First-principles data

PbZr<sub>2</sub>O<sub>2</sub> (No. 139); r²SCAN; number of 2p electrons per oxygen atom in filled states: 4.9; centre of gravity of the occupied O 2p states with respect to the Fermi energy: -6.59 eV